In2AlP3 in P3m1, uniaxially strained by -0.8% along [0001] / DFT-PBE / hole mass (harmonic mean over directions): 0.201 m_e / energy relative to the unstrained cell: 0.632 meV/atom / uniaxial stress, positive in tension: -0.923 GPa
WC in P6_3mc, under biaxial strain of +3.6% in the (0001) plane / DFT (LDA) / strain normal to the (0001) plane: -2.546 %
SnSiO4 in C2221 / DFT-PBE / formation energy: -2.03 eV/atom
HfTi5Si6 in Pmmm / DFT (r2SCAN) / lattice constant a: 3.677 Å / lattice constant b: 4.249 Å / lattice constant c: 11.46 Å / density: 5.440 g/cm³ / mean distance to the nearest neighbour: 2.635 Å / shortest distance from Ti to its first shell of neighbours: 2.609 Å
SnSiC2 in P-4m2 / hybrid DFT (HSE06) / theoretical band gap: 1.90 eV
LuRu5 in P6/mmm / MACE-MPA-0 (machine-learned potential) / formation energy: 0.13 eV/atom
TiWO5 in I4mm / DFT (LDA) (remark: doubtful) / electron effective mass: 0.36 m_e
BaCaZr2O6 in I-42m / MACE-MPA-0 (machine-learned potential) / volume: 14.5 Å³/atom